DFT results

Within LDA (VWN), Mn3GeC [Pm-3m, no. 221] is found to have a density of states within about 0.2 eV of the Fermi energy of 0.695 states/eV per atom, a spin polarization P close to the Fermi level of -37.09 % and a maximum local spin moment of 0.936 μB.
TaBiSr2O6 [R-3, no. 148] was studied in PBE0@PBE, where its calculated minimum direct energy gap equals 4.248 eV.
Sn3CdO4 [P4mm, no. 99] was studied in vdW-DF-cx, where its CBM effective mass equals 1.03 m₀.
Within rev-vdW-DF2, Ta5TiC6 [Pmmm] is found to have a density of states within about 0.4 eV of the Fermi energy of 0.315 states/eV per atom.
Within r²SCAN, WHfC [P3m1, no. 156] (remark: doubtful: it includes the strain energy of another functional's geometry) is found to have a formation enthalpy of -0.5 eV atom⁻¹.
Cu3Ag2 [R-3m, no. 166] (+2.25% [1-100]/[0001] shear strain) was studied in TPSS, where its calculated energy band gap equals 0.0 eV.
Within PBEsol, TlScSe2 [R-3m, no. 166] (-3.6% uniaxial deformation along [0001]) (remark: doubtful: the gap is so narrow that the bands may be crossed or inverted) is found to have a calculated energy band gap of 0.1 eV.
Within PBE, BaCsSb4 [Pm, no. 6] (+1% biaxial strain parallel to (100)) is found to have an average volume per atom of 42 Å3/atom.
GaIn2N3 [Cm, no. 8] was studied in GFN1-xTB (tight binding), where its bulk elastic modulus equals 84 GPa.
Within HSE06@PBE, PbZnO2 [P4mm] (+2.4% uniaxial strain along [110], other dimensions held) is found to have a calculated minimum direct energy gap of 3.072 eV.
Al2YBN4 [Cm, no. 8] (at 6 gigapascals) was studied in AM05, where its harmonic mean of the directional hole effective masses equals 0.733 m₀.
In3Ga2AlP6 [Cm] (on the lattice of In3Ga2AlAs6) was studied in r²SCAN, where its calculated energy band gap equals 0.6 eV.